Computed values

HSE run on near-interface Ge dangling bond with three Ge back-bonds at SiO₂/Ge(001), 0.7 Å into the Ge from interface 1, total charge 0, reaction: Ge• + NH3 → Ge-NH2 + H (remark: one path at one site in one model; the bonds that change differ from those named; the released atom ends up bonded, not free; more than one step, with one saddle converged; not checked against measurements) finished: ETS relative to neutral DB + NH₃(g) = 1.94 eV